DFT results

Crystal; Case; Theory; Remark; Hf-177 isotropic HFCC [MHz]; Axial hyperfine constant b of hafnium-177 with A∥ = a + 2b [MHz]
baddeleyite-type HfO₂; fluorine–nitrogen complex (F_O–N_O), charge -1, spin 1/2, on the O site with 4 Hf at a mean 2.20 Å and the O site with 3 Hf at a mean 2.08 Å, about C1 symmetry, nucleus: Hf with 7 O at 2.05 to 2.23 Å, 3.38 Å from the atom with the most spin; DD-PBE0 on HSE06 geometries; "hardly checked against measurements for such a metal; the orbital term is left out, and may be large; the isotropic part lacks core polarization"; 17.8; -1.00